Simulation summary

H-terminated Si(111) with one H per top-layer Si atom, etch step H2O2(g) → OH (on its neighbour Si) + OH (on the site's own Si), with the surface's Si-Si (the named bond) parted, which frees SiF3(OH) (the first reaction of H2O2 near the Si-Si back bond of (*Si)SiF3; once the site has reacted with 2 HF), 1.15 nm² cell
functional: HSE06-D3(BJ)//r²SCAN+rVV10
remark: not checked against measurements
adsorption energy before reaction (negative if bound): -0.24 eV
reaction energy (from the separated reactants to the product): -5.48 eV

α-cristobalite SiO$_{2}$(101) surface with 4.9 single silanols/nm², etch step (*O)2SiF2 + FNO(g) → (*O)SiF3 + *ONO (FNO breaking the Si-O back bond; once the site has reacted with 1 HF), 1.63 nm² cell
functional: HSE06-D3(BJ)//r²SCAN+rVV10 with a ωB97M-V cluster correction
remark: not checked against measurements
adsorption energy before reaction (negative if bound): -0.42 eV
reaction energy (from the separated reactants to the product): -0.05 eV

(2×1) phase of H-covered Si(001), reaction SiHCl3(g) + H* → SiHCl2* + HCl(g) (exchange with a surface group; the two bonds swap partners) at a surface Ge atom next to Ge, 2.36 nm² cell
functional: r²SCAN+rVV10
remark: not checked against measurements
adsorption energy before reaction (negative if bound): -0.30 eV
reaction energy (from the separated reactants to the separated products): 0.47 eV
reaction energy (from the separated reactants to the adsorbed products, before desorption): 0.31 eV
desorption energy of the gaseous product: 0.16 eV

chlorine-passivated germanium (110) surface, reaction H(g) + Cl* → HCl(g) (abstraction by a radical) at a surface Ge atom, 1.36 nm² cell
functional: HSE06-D3(BJ)//r²SCAN+rVV10 with a ωB97M-V cluster correction
remark: not checked against measurements; includes the strain of a crowded layer
adsorption energy before reaction (negative if bound): 0.03 eV

β-Si$_{3}$N$_{4}$(0001), surface coverage 6.0 NH$_{2}$ nm⁻² and 6.0 NH nm⁻², reaction N-H* + Ti(OiPr)4 → N-Ti(OiPr)3* + iPrOH (first ligand exchange), 1.50 nm² cell
functional: HSE06-D3(BJ)//r²SCAN+rVV10
remark: not checked against measurements
adsorption energy before reaction (negative if bound): -1.08 eV
reaction energy (from the separated reactants to the separated products): -0.16 eV
reaction energy (from the separated reactants to the separated products, at the best site found): -0.28 eV
reaction energy (from the separated reactants to the adsorbed products, before desorption): -0.57 eV
desorption energy of the gaseous product: 0.41 eV